Relaxed structures from a DFT study of an O vacancy near the interface of SiO2 on relaxed Si0.5Ge0.5(001)

They can include metastable forms and reference structures, such as a clean host or a free molecule. Learned potentials proposed many of the starting structures, and made any amorphous part.

A periodic cell (Ge47H4O71Si89, charge -2), relaxed in r2SCAN:
211
Lattice="11.1006 0 0 0 11.1006 0 0.0499 0.6202 30.3851" pbc="T T T"
O 10.547 5.427 0.143
O 10.987 0.424 0.293
O 5.351 9.204 0.411
O 3.526 10.999 0.406
Ge 6.646 1.172 0.517
Ge 1.725 7.327 0.511
Si 4.714 4.784 0.715
Si 6.619 6.322 0.741
Si 9.953 10.328 0.753
Si 0.965 1.537 0.85
Si 9.527 4.427 0.919
Si 5.846 8.317 1.71
Si 2.723 0.348 1.807
Ge 5.646 2.939 1.924
Si 2.872 5.734 1.896
Ge 0.113 8.599 1.893
Si 8.249 0.167 2.025
Ge 10.94 3.031 2.182
Si 8.211 5.67 2.31
Ge 4.25 7.183 3.238
Ge 4.141 1.594 3.287
Si 1.46 4.388 3.32
Ge 9.751 7.196 3.334
Si 6.994 9.747 3.284
Si 1.544 9.913 3.28
Ge 9.581 1.545 3.496
Si 6.961 4.177 3.544
Ge 5.55 11.185 4.636
Ge 0.051 0.114 4.703
Si 2.796 2.993 4.707
Ge 0.046 5.736 4.717
Ge 5.529 5.675 4.737
Si 2.862 8.539 4.686
Si 8.382 8.53 4.754
Si 8.323 2.92 4.938
Ge 1.444 1.563 6.092
Si 4.125 4.333 6.138
Si 9.749 4.351 6.147
Ge 1.473 7.137 6.096
Ge 7.011 7.078 6.097
Si 4.175 9.881 6.101
Si 9.738 9.878 6.134
Ge 6.931 1.461 6.167
Ge 0.052 2.972 7.509
Ge 5.546 2.951 7.516
Si 2.78 5.696 7.509
Si 8.361 5.688 7.51
Ge 0.046 8.521 7.52
Ge 5.595 8.518 7.473
Si 2.806 11.238 7.482
Si 8.359 11.207 7.524
Ge 4.141 1.534 8.909
Ge 9.723 1.545 8.884
Si 1.443 4.329 8.904
Si 6.998 4.318 8.881
Ge 4.169 7.105 8.87
Ge 9.712 7.092 8.901
Si 1.462 9.886 8.9
Si 6.996 9.853 8.891
Si 2.802 2.969 10.281
Si 8.366 2.96 10.255
Ge 0.016 5.66 10.289
Ge 5.576 5.687 10.264
Si 2.813 8.502 10.279
Si 8.331 8.498 10.273
Ge 0.052 11.244 10.292
Ge 5.593 11.222 10.28
Si 9.703 9.86 11.616
Ge 1.462 1.583 11.705
Ge 7.014 1.571 11.655
Si 4.161 4.329 11.65
Si 9.705 4.295 11.675
Ge 1.453 7.064 11.666
Ge 6.969 7.101 11.689
Si 4.184 9.853 11.667
Ge 5.617 3.032 13.028
Si 8.328 5.65 13.028
Ge 11.068 8.462 12.99
Si 2.858 11.243 13.035
Si 8.389 11.241 13.002
Ge 0.035 2.992 13.112
Si 2.799 5.636 13.073
Ge 5.539 8.493 13.117
Si 1.406 9.851 14.274
Ge 4.263 1.586 14.412
Ge 9.692 7.002 14.427
Si 7.074 9.862 14.378
Ge 9.715 1.539 14.452
Si 6.968 4.386 14.487
Ge 4.129 7.005 14.517
Si 1.444 4.335 14.552
Si 8.376 3.022 15.749
Si 2.64 8.467 15.72
Si 8.299 8.414 15.777
Ge 0.09 11.18 15.769
Ge 5.747 11.248 15.787
Si 2.805 2.85 15.86
Ge 11.119 5.712 15.945
Ge 5.689 5.821 16.023
Ge 3.827 10.174 16.83
Si 2.04 0.804 16.947
Si 10.137 9.37 16.927
Si 6.279 8.034 17.007
Si 7.158 1.603 17.131
Si 0.807 7.73 17.067
Si 4.239 4.249 17.162
Ge 9.799 4.137 17.351
H 10.885 3.021 17.559
O 8.387 0.962 18.06
O 3.277 5.096 18.258
H 3.999 9.85 18.314
Si 5.482 2.644 18.386
O 9.768 9.85 18.478
O 1.861 0.74 18.621
O 6.588 8.358 18.616
O 1.032 7.601 18.721
O 4.383 1.497 18.845
Si 8.471 5.702 18.901
Si 8.934 11.04 19.175
O 0.838 5.108 19.388
Si 2.925 1.542 19.538
Si 2.36 4.605 19.498
O 9.77 6.599 19.518
O 2.331 3.022 19.597
Si 0.252 6.586 19.724
O 6.052 3.21 19.801
O 7.623 10.46 19.931
Si 6.647 9.181 19.971
O 9.899 0.673 20.282
O 8.06 4.855 20.335
O 5.181 9.713 20.484
Si 6.632 4.311 20.812
O 2.939 5.116 20.916
O 5.542 5.505 20.939
O 3.094 1.039 21.06
O 3.885 7.527 21.131
O 7.19 8.174 21.133
O 0.665 6.91 21.269
Si 4.133 5.984 21.521
Si 4.325 8.984 21.651
Si 10.355 11.363 21.776
O 9.858 9.836 21.98
O 2.991 9.767 22.089
O 0.842 11.4 22.102
O 6.732 3.556 22.246
Si 2.446 11.285 22.248
Si 6.828 8.12 22.696
Si 0.403 6.679 22.829
O 9.611 1.202 22.864
O 5.358 8.792 22.919
O 4.066 5.826 23.139
O 6.845 6.577 23.155
O 10.949 5.216 23.27
O 10.277 7.611 23.279
Si 9.543 9.019 23.325
O 7.949 8.904 23.56
O 2.957 0.681 23.705
Si 6.376 3.111 23.738
O 1.753 6.973 23.695
O 4.981 2.318 23.895
Si 9.075 1.86 24.227
O 7.483 2.045 24.219
Si 3.088 6.31 24.33
O 9.775 3.276 24.438
Si 10.048 4.841 24.561
Si 7.087 5.899 24.595
O 10.166 9.756 24.59
Si 3.938 1.428 24.744
O 6.368 4.449 24.668
O 8.675 5.674 24.754
O 2.729 5.021 25.229
O 3.862 7.375 25.28
O 9.396 0.961 25.529
O 3.037 2.443 25.619
O 6.469 6.936 25.694
O 4.669 11.525 25.812
O 10.892 5.105 25.913
Si 10.184 10.707 25.853
O 0.647 10.995 26.126
Si 3.14 3.896 26.295
Si 5.092 7.551 26.324
O 5.18 9.116 26.749
O 4.597 4.155 26.944
O 9.524 9.98 27.145
Si 4.474 10.54 27.099
O 2.884 10.338 27.325
Si 10.625 5.068 27.494
Si 1.446 11.017 27.522
O 2.159 3.931 27.557
O 4.837 6.682 27.672
O 9.121 5.578 27.832
O 1.491 1.44 28
O 10.824 3.554 28.092
Si 5.129 5.142 28.105
O 6.697 4.765 28.228
O 0.586 6.099 28.167
Si 1.211 2.963 28.407
O 5.029 11.143 28.519
Si 10.164 9.64 28.587
O 0.617 10.131 28.593
O 10.189 8.074 28.921
Si 7.971 5.426 28.956
O 4.417 4.936 29.543
Si 0.21 7.016 29.454
O 7.447 6.823 29.633
H 7.407 2.308 29.657
O 9.332 10.409 29.736
O 1.558 3.058 29.974
O 8.565 4.457 30.132
Si 5.049 11.277 30.163
H 2.8 8.933 30.341

A periodic cell (Ge47H4O71Si89, charge +2), relaxed in r2SCAN:
211
Lattice="11.1006 0 0 0 11.1006 0 0.0499 0.6202 30.3851" pbc="T T T"
O 10.49 5.53 0.126
O 10.986 0.368 0.354
O 5.38 9.194 0.405
O 3.549 10.976 0.44
Ge 6.659 1.154 0.498
Ge 1.703 7.333 0.458
Si 4.709 4.793 0.688
Si 6.64 6.312 0.733
Si 0.982 1.498 0.793
Si 9.947 10.287 0.806
Si 9.538 4.454 0.871
Si 5.865 8.319 1.703
Si 2.74 0.334 1.817
Ge 5.648 2.933 1.902
Si 2.861 5.749 1.875
Ge 0.126 8.564 1.925
Si 8.243 0.178 2.051
Ge 10.975 3.047 2.118
Si 8.225 5.656 2.318
Ge 4.244 7.191 3.218
Ge 4.154 1.6 3.282
Si 1.471 4.386 3.296
Ge 9.754 7.178 3.342
Si 7.003 9.745 3.294
Si 1.547 9.904 3.282
Ge 9.609 1.577 3.457
Si 6.957 4.17 3.525
Ge 0.061 0.125 4.707
Si 2.806 2.995 4.714
Ge 0.053 5.72 4.732
Ge 5.529 5.693 4.736
Si 2.875 8.538 4.704
Ge 5.555 11.184 4.654
Si 8.384 8.522 4.777
Si 8.332 2.927 4.939
Ge 1.46 1.56 6.096
Si 4.144 4.332 6.132
Ge 1.49 7.125 6.09
Ge 7.02 7.067 6.11
Si 4.185 9.877 6.114
Si 9.754 9.878 6.129
Ge 6.955 1.451 6.158
Si 9.755 4.344 6.154
Ge 5.562 2.946 7.531
Ge 0.061 2.962 7.535
Si 2.798 5.693 7.534
Ge 0.063 8.514 7.535
Ge 5.604 8.511 7.513
Si 2.818 11.234 7.516
Si 8.374 11.197 7.548
Si 8.371 5.68 7.551
Ge 4.165 1.53 8.927
Ge 9.737 1.532 8.899
Si 1.459 4.32 8.914
Si 7.011 4.292 8.907
Ge 4.185 7.092 8.89
Ge 9.74 7.089 8.92
Si 7.012 9.85 8.913
Si 1.476 9.869 8.918
Si 8.381 2.93 10.312
Si 2.813 2.964 10.317
Ge 0.044 5.655 10.335
Ge 5.587 5.668 10.307
Si 2.834 8.491 10.322
Si 8.35 8.493 10.311
Ge 0.058 11.231 10.329
Ge 5.612 11.221 10.329
Ge 7.037 1.539 11.726
Ge 1.476 1.564 11.721
Si 4.171 4.315 11.691
Si 9.726 4.281 11.703
Ge 1.495 7.043 11.709
Ge 6.994 7.082 11.699
Si 4.208 9.842 11.693
Si 9.715 9.851 11.659
Ge 11.105 8.458 13.02
Ge 5.612 3.007 13.088
Si 8.344 5.641 13.066
Ge 5.572 8.47 13.143
Si 2.877 11.234 13.065
Si 8.397 11.191 13.114
Ge 0.053 2.975 13.15
Si 2.837 5.621 13.164
Si 1.437 9.844 14.295
Ge 9.75 6.977 14.424
Ge 4.28 1.541 14.463
Ge 9.737 1.534 14.503
Si 6.956 4.401 14.521
Si 7.06 9.787 14.484
Si 1.479 4.283 14.601
Ge 4.164 7.047 14.576
Si 8.32 2.99 15.801
Si 8.414 8.371 15.833
Si 2.665 8.488 15.772
Ge 0.111 11.172 15.795
Si 2.843 2.827 15.932
Ge 5.728 11.2 15.864
Ge 0.075 5.717 15.984
Ge 5.635 5.767 16.088
Ge 3.763 10.225 16.922
Si 2.019 0.811 17.017
Si 10.204 9.377 16.978
Si 0.856 7.739 17.112
Si 7.127 1.552 17.192
Si 4.2 4.247 17.299
Ge 9.684 4.257 17.306
Si 7.165 7.154 17.47
H 10.573 3.219 18.005
O 8.371 0.917 18.078
O 3.202 5.088 18.345
O 6.448 8.338 18.386
H 3.965 9.833 18.375
Si 5.46 2.608 18.463
O 9.805 9.837 18.507
O 1.8 0.723 18.666
O 1.061 7.651 18.754
O 4.285 1.531 18.852
Si 8.576 5.747 18.866
Si 8.912 10.992 19.212
O 0.756 5.194 19.472
O 9.75 6.725 19.468
Si 2.839 1.567 19.589
O 2.17 3.021 19.574
Si 2.252 4.607 19.585
Si 0.239 6.701 19.788
Si 6.566 9.066 19.834
O 7.58 10.316 19.84
O 6.144 3.076 19.852
O 7.885 4.996 20.145
O 9.837 0.664 20.304
O 5.108 9.594 20.331
Si 6.589 4.285 20.818
O 5.399 5.371 20.861
O 7.082 7.963 20.914
O 2.818 5.051 21.022
O 3.089 1.094 21.092
O 3.798 7.443 21.078
O 0.545 7.127 21.306
Si 4.056 5.921 21.551
Si 4.278 8.908 21.557
Si 10.368 11.381 21.797
O 3.001 9.762 22.009
O 9.825 9.876 22.005
O 0.865 11.367 22.064
O 6.85 3.599 22.249
Si 2.465 11.271 22.255
Si 6.79 7.946 22.511
O 5.361 8.689 22.764
O 9.716 1.273 22.876
Si 0.455 6.891 22.899
O 6.784 6.425 23.031
O 4.108 5.796 23.16
O 10.944 5.442 23.258
O 7.932 8.684 23.335
Si 9.472 9.101 23.368
O 1.888 7.07 23.613
O 10.535 7.93 23.564
O 3.011 0.649 23.697
Si 6.469 3.086 23.741
O 5.055 2.312 23.836
O 7.55 1.983 24.207
Si 9.16 1.972 24.214
O 9.658 3.479 24.199
Si 3.133 6.347 24.335
Si 10.028 4.989 24.51
Si 7.096 5.91 24.541
O 9.566 10.037 24.641
Si 3.99 1.456 24.705
O 6.492 4.412 24.691
O 8.697 5.88 24.712
O 2.684 5.092 25.233
O 3.886 7.42 25.277
O 3.075 2.509 25.513
O 9.677 1.287 25.591
O 6.462 6.972 25.597
O 4.694 11.584 25.816
O 10.862 5.085 25.887
Si 10.095 10.858 25.879
O 0.605 10.719 26.015
Si 3.125 3.932 26.25
Si 5.13 7.598 26.297
O 5.217 9.161 26.722
O 4.57 4.22 26.916
Si 4.48 10.566 27.068
O 9.436 10.242 27.231
O 2.887 10.345 27.272
Si 1.41 10.946 27.4
O 2.131 3.895 27.502
Si 10.603 5.059 27.466
O 1.343 1.412 27.739
O 4.91 6.735 27.658
O 9.104 5.585 27.813
O 10.79 3.558 28.09
Si 5.125 5.184 28.076
O 6.676 4.753 28.245
O 0.569 6.083 28.153
Si 1.165 2.9 28.292
O 5.005 11.149 28.518
Si 10.142 9.706 28.575
O 0.608 10.162 28.577
O 10.178 8.113 28.79
Si 7.962 5.423 28.933
Si 0.166 7.056 29.377
O 4.395 4.997 29.521
O 7.453 6.821 29.636
H 7.448 2.316 29.671
O 9.328 10.345 29.82
O 1.578 2.888 29.858
O 8.567 4.465 30.123
Si 5.054 11.261 30.145
H 2.789 8.965 30.364

A periodic cell (Ge47H4O71Si89, charge -1, net moment 1 μB), relaxed in r2SCAN:
211
Lattice="11.1006 0 0 0 11.1006 0 0.0499 0.6202 30.3851" pbc="T T T"
O 10.544 5.431 0.146
O 10.989 0.419 0.298
O 5.355 9.204 0.414
O 3.531 10.999 0.411
Ge 6.651 1.172 0.518
Ge 1.726 7.324 0.506
Si 4.714 4.78 0.714
Si 6.62 6.317 0.737
Si 9.956 10.323 0.757
Si 0.967 1.532 0.852
Si 9.529 4.426 0.92
Si 5.852 8.315 1.708
Si 2.726 0.347 1.81
Ge 5.649 2.938 1.925
Si 2.873 5.734 1.894
Ge 0.117 8.595 1.895
Si 8.252 0.167 2.027
Ge 10.944 3.031 2.182
Si 8.211 5.67 2.31
Ge 4.251 7.183 3.236
Ge 4.144 1.596 3.288
Si 1.462 4.389 3.319
Ge 9.752 7.196 3.332
Si 6.996 9.748 3.284
Si 1.546 9.911 3.281
Ge 9.584 1.547 3.495
Si 6.962 4.178 3.544
Ge 5.552 11.187 4.636
Ge 0.054 0.117 4.702
Si 2.799 2.995 4.706
Ge 0.048 5.738 4.715
Ge 5.532 5.679 4.737
Si 2.866 8.54 4.686
Si 8.386 8.532 4.753
Si 8.326 2.923 4.938
Ge 1.447 1.567 6.09
Si 4.128 4.337 6.136
Si 9.75 4.356 6.146
Ge 1.475 7.139 6.093
Ge 7.014 7.083 6.096
Si 4.177 9.884 6.101
Si 9.741 9.882 6.132
Ge 6.934 1.464 6.164
Ge 0.053 2.977 7.506
Ge 5.549 2.954 7.513
Si 2.782 5.701 7.506
Si 8.364 5.694 7.51
Ge 0.05 8.524 7.516
Ge 5.598 8.523 7.473
Si 2.808 11.242 7.48
Si 8.362 11.211 7.521
Ge 4.144 1.538 8.906
Ge 9.725 1.55 8.879
Si 1.444 4.334 8.9
Si 6.998 4.322 8.879
Ge 4.171 7.11 8.866
Ge 9.717 7.099 8.902
Si 1.465 9.89 8.897
Si 6.999 9.86 8.89
Si 2.801 2.973 10.275
Si 8.37 2.966 10.251
Ge 0.021 5.666 10.288
Ge 5.576 5.692 10.259
Si 2.819 8.508 10.274
Si 8.335 8.507 10.273
Ge 5.596 11.229 10.277
Ge 0.053 11.251 10.285
Si 4.156 4.334 11.644
Si 9.706 9.873 11.616
Ge 1.462 1.587 11.698
Ge 7.016 1.579 11.651
Si 9.707 4.301 11.67
Ge 1.458 7.072 11.662
Ge 6.973 7.104 11.68
Si 4.188 9.86 11.662
Ge 5.607 3.034 13.017
Si 8.331 5.656 13.023
Ge 11.077 8.475 12.98
Si 2.86 11.249 13.026
Si 8.388 11.252 13.005
Ge 0.035 2.998 13.105
Si 2.802 5.643 13.076
Ge 5.547 8.497 13.107
Si 1.415 9.858 14.266
Ge 4.261 1.588 14.407
Ge 9.694 7.022 14.411
Si 7.078 9.862 14.373
Ge 9.725 1.545 14.456
Si 1.455 4.322 14.549
Si 6.945 4.404 14.471
Ge 4.141 7.013 14.511
Si 8.313 2.998 15.737
Si 2.657 8.479 15.715
Si 8.307 8.422 15.779
Ge 0.097 11.185 15.765
Ge 5.742 11.244 15.775
Si 2.808 2.844 15.869
Ge 0.053 5.756 15.926
Ge 5.675 5.814 16.026
Ge 3.834 10.181 16.839
Si 10.146 9.381 16.918
Si 2.042 0.796 16.954
Si 6.278 8.032 17.009
Si 7.14 1.574 17.149
Si 0.827 7.763 17.072
Si 4.235 4.244 17.17
Ge 9.728 4.221 17.236
H 10.664 3.161 17.86
O 8.387 0.957 18.064
O 3.284 5.095 18.272
H 4.014 9.854 18.32
Si 5.466 2.628 18.39
O 9.793 9.849 18.472
O 1.847 0.72 18.624
O 6.649 8.189 18.64
O 1.041 7.646 18.73
O 4.356 1.504 18.859
Si 8.626 5.609 18.952
Si 8.932 11.019 19.173
O 0.848 5.147 19.393
Si 2.892 1.544 19.543
Si 2.357 4.599 19.503
O 9.796 6.614 19.531
O 2.272 3.017 19.554
Si 0.297 6.629 19.746
O 6.068 3.197 19.793
O 7.612 10.394 19.871
Si 6.669 9.094 19.955
O 9.874 0.657 20.29
O 8.029 4.861 20.304
O 5.193 9.627 20.429
Si 6.606 4.294 20.824
O 2.942 5.069 20.931
O 5.532 5.494 20.933
O 3.068 1.072 21.07
O 3.853 7.496 21.135
O 7.224 8.134 21.145
O 0.674 6.947 21.288
Si 4.12 5.962 21.538
Si 4.325 8.956 21.623
Si 10.347 11.342 21.783
O 3.009 9.774 22.043
O 9.832 9.82 21.977
O 0.838 11.364 22.093
O 6.749 3.553 22.249
Si 2.444 11.279 22.247
Si 6.83 8.097 22.704
O 9.619 1.189 22.868
Si 0.42 6.702 22.856
O 5.36 8.775 22.889
O 4.069 5.804 23.149
O 6.834 6.554 23.161
O 10.965 5.236 23.271
O 10.297 7.631 23.31
Si 9.533 9.024 23.341
O 7.942 8.881 23.575
O 2.962 0.664 23.702
Si 6.388 3.094 23.748
O 1.779 6.99 23.701
O 4.991 2.303 23.884
Si 9.089 1.862 24.23
O 7.494 2.026 24.215
Si 3.102 6.31 24.347
O 9.771 3.291 24.389
Si 10.058 4.847 24.558
Si 7.096 5.888 24.608
O 10.143 9.798 24.585
Si 3.942 1.42 24.742
O 6.388 4.432 24.675
O 8.687 5.684 24.748
O 2.726 5.029 25.244
O 3.889 7.376 25.279
O 9.435 0.999 25.548
O 3.042 2.449 25.6
O 6.484 6.927 25.704
O 4.667 11.522 25.814
O 10.897 5.086 25.914
Si 10.194 10.725 25.865
O 0.665 10.975 26.128
Si 3.144 3.893 26.298
Si 5.11 7.55 26.336
O 5.198 9.115 26.754
O 4.603 4.154 26.94
O 9.528 9.995 27.149
Si 4.483 10.535 27.105
O 2.896 10.321 27.335
Si 10.628 5.052 27.497
Si 1.459 11.002 27.529
O 2.166 3.918 27.56
O 4.847 6.678 27.678
O 9.124 5.562 27.831
O 1.505 1.428 27.999
O 10.83 3.538 28.093
Si 5.133 5.135 28.107
O 6.7 4.753 28.231
O 0.588 6.085 28.17
Si 1.218 2.949 28.409
O 5.036 11.146 28.522
Si 10.167 9.637 28.588
O 0.622 10.125 28.6
O 10.192 8.068 28.907
Si 7.975 5.415 28.957
Si 0.21 7.011 29.45
O 4.418 4.928 29.543
O 7.45 6.815 29.632
H 7.413 2.309 29.66
O 9.335 10.399 29.743
O 1.563 3.048 29.975
O 8.569 4.451 30.136
Si 5.053 11.278 30.166
H 2.802 8.932 30.344

A periodic cell (Ge47H4O71Si89, charge -1, net moment 1 μB), relaxed in r2SCAN:
211
Lattice="11.1006 0 0 0 11.1006 0 0.0499 0.6202 30.3851" pbc="T T T"
O 10.453 5.529 0.122
O 10.969 0.369 0.335
O 5.373 9.194 0.412
O 3.537 10.978 0.436
Ge 6.652 1.163 0.537
Ge 1.699 7.331 0.518
Si 4.708 4.798 0.723
Si 0.973 1.485 0.81
Si 6.624 6.321 0.765
Si 9.942 10.286 0.837
Si 9.522 4.454 0.913
Si 5.852 8.319 1.728
Si 2.725 0.333 1.829
Ge 5.637 2.938 1.93
Si 2.867 5.744 1.907
Ge 0.117 8.577 1.955
Si 8.242 0.167 2.069
Ge 10.978 3.042 2.12
Si 8.208 5.658 2.339
Ge 4.14 1.59 3.307
Si 1.468 4.381 3.325
Ge 4.251 7.187 3.256
Si 6.992 9.74 3.32
Si 1.558 9.904 3.315
Ge 9.747 7.176 3.377
Ge 9.612 1.571 3.483
Si 6.955 4.166 3.564
Ge 0.056 0.118 4.714
Si 2.797 2.991 4.72
Ge 0.05 5.713 4.741
Si 2.873 8.537 4.713
Ge 5.546 11.176 4.66
Ge 5.529 5.668 4.756
Si 8.382 8.52 4.785
Si 8.338 2.918 4.941
Ge 1.453 1.558 6.116
Ge 1.486 7.125 6.114
Ge 7.016 7.066 6.132
Si 4.174 9.875 6.137
Ge 6.951 1.451 6.174
Si 4.123 4.325 6.159
Si 9.746 4.341 6.176
Si 9.742 9.876 6.151
Ge 5.56 2.943 7.519
Ge 0.053 2.966 7.528
Si 2.783 5.681 7.523
Si 8.368 5.669 7.541
Ge 0.055 8.516 7.527
Ge 5.599 8.516 7.502
Si 2.807 11.226 7.506
Si 8.366 11.196 7.537
Ge 4.152 1.531 8.925
Ge 9.724 1.533 8.902
Si 1.453 4.317 8.921
Si 7.009 4.289 8.91
Ge 4.169 7.092 8.888
Ge 9.727 7.088 8.923
Si 1.471 9.868 8.924
Si 7.011 9.851 8.915
Si 8.375 2.935 10.285
Si 2.808 2.97 10.288
Ge 0.033 5.646 10.308
Ge 5.578 5.66 10.269
Si 2.829 8.495 10.293
Si 8.346 8.497 10.282
Ge 0.05 11.225 10.302
Ge 5.605 11.215 10.296
Si 9.704 9.851 11.644
Ge 7.033 1.537 11.706
Ge 1.475 1.564 11.7
Si 4.162 4.317 11.672
Si 9.712 4.28 11.691
Ge 1.487 7.043 11.69
Ge 6.988 7.077 11.675
Si 4.199 9.845 11.676
Ge 5.608 3.015 13.044
Si 8.332 5.639 13.03
Ge 11.1 8.461 12.978
Si 2.867 11.228 13.028
Ge 0.052 2.978 13.109
Si 2.829 5.616 13.122
Ge 5.57 8.474 13.099
Si 8.386 11.186 13.075
Si 1.424 9.845 14.268
Ge 4.274 1.549 14.428
Ge 9.739 6.982 14.392
Ge 9.728 1.538 14.464
Si 6.949 4.399 14.493
Ge 4.155 7.051 14.537
Si 7.05 9.789 14.457
Si 1.475 4.283 14.569
Si 2.656 8.489 15.737
Si 8.312 2.985 15.762
Si 8.411 8.381 15.803
Ge 0.105 11.181 15.759
Ge 5.724 11.206 15.829
Si 2.835 2.834 15.902
Ge 0.075 5.724 15.938
Ge 5.626 5.771 16.048
Si 10.208 9.384 16.944
Ge 3.754 10.23 16.884
Si 2.01 0.817 16.983
Si 0.852 7.736 17.08
Si 7.12 1.554 17.16
Si 4.199 4.246 17.265
Ge 9.684 4.256 17.254
Si 7.163 7.149 17.426
H 10.567 3.231 17.985
O 8.351 0.931 18.093
H 3.946 9.84 18.344
Si 5.459 2.613 18.423
O 3.212 5.075 18.351
O 6.451 8.325 18.383
O 9.818 9.849 18.489
O 1.796 0.732 18.648
O 1.052 7.637 18.737
O 4.291 1.531 18.839
Si 8.573 5.736 18.814
Si 8.917 10.992 19.189
O 0.759 5.178 19.48
O 9.741 6.702 19.466
Si 2.846 1.56 19.561
O 2.178 3.014 19.613
Si 2.259 4.599 19.578
O 6.119 3.069 19.841
Si 0.231 6.687 19.762
Si 6.58 9.056 19.816
O 7.605 10.297 19.848
O 7.879 4.988 20.11
O 9.838 0.66 20.304
O 5.13 9.594 20.336
Si 6.591 4.277 20.784
O 5.405 5.369 20.867
O 7.086 7.952 20.908
O 2.816 5.059 21.021
O 3.102 1.071 21.068
O 3.811 7.444 21.083
O 0.532 7.114 21.292
Si 4.06 5.918 21.545
Si 4.298 8.908 21.553
Si 10.381 11.386 21.788
O 3.022 9.757 22.023
O 9.829 9.888 22.021
O 0.879 11.354 22.056
O 6.863 3.597 22.226
Si 2.482 11.27 22.241
Si 6.798 7.934 22.5
O 5.376 8.686 22.767
O 9.758 1.291 22.878
Si 0.454 6.882 22.883
O 6.788 6.417 23.028
O 4.112 5.793 23.159
O 10.934 5.442 23.267
O 7.944 8.665 23.328
Si 9.478 9.098 23.373
O 1.889 7.055 23.598
O 10.551 7.935 23.559
O 3.021 0.66 23.686
Si 6.486 3.081 23.715
O 5.081 2.292 23.819
O 7.575 1.986 24.182
Si 9.186 1.972 24.22
O 9.684 3.48 24.243
Si 3.134 6.342 24.332
Si 10.035 5 24.536
Si 7.091 5.905 24.539
Si 4.008 1.455 24.702
O 6.497 4.4 24.674
O 8.691 5.877 24.715
O 9.549 10.023 24.655
O 2.689 5.091 25.234
O 3.88 7.422 25.27
O 3.106 2.524 25.499
O 9.679 1.268 25.592
O 6.448 6.966 25.587
O 4.705 11.585 25.816
O 10.864 5.129 25.907
Si 10.094 10.838 25.894
O 0.604 10.693 26.003
Si 3.138 3.936 26.262
Si 5.121 7.597 26.301
O 5.214 9.164 26.71
O 4.579 4.235 26.922
Si 4.485 10.572 27.085
O 9.443 10.234 27.246
O 2.887 10.352 27.246
Si 1.409 10.947 27.391
O 2.135 3.883 27.499
Si 10.604 5.075 27.496
O 1.332 1.421 27.679
O 4.901 6.738 27.655
O 9.102 5.59 27.828
O 10.791 3.554 28.067
Si 5.133 5.19 28.103
O 6.689 4.772 28.233
O 0.581 6.076 28.185
Si 1.16 2.891 28.294
O 5.001 11.145 28.527
Si 10.155 9.703 28.602
O 0.617 10.178 28.573
O 10.212 8.11 28.773
Si 7.964 5.431 28.966
Si 0.182 7.055 29.421
O 4.405 4.998 29.534
O 7.441 6.825 29.65
H 7.428 2.295 29.684
O 1.574 2.852 29.844
O 9.334 10.334 29.832
O 8.565 4.459 30.134
Si 5.054 11.268 30.177
H 2.773 8.947 30.36
